DFT results

1. monoclinic BAl3P3As (space group Pm): r2SCAN meta-GGA energy of formation -0.44 eV/atom